First-principles data

Compound; Space group; Functional; DOS within ~0.4 eV of E_F [states/eV per atom]
PtSn2Ti6; P-62m, #189; SCAN; 1.002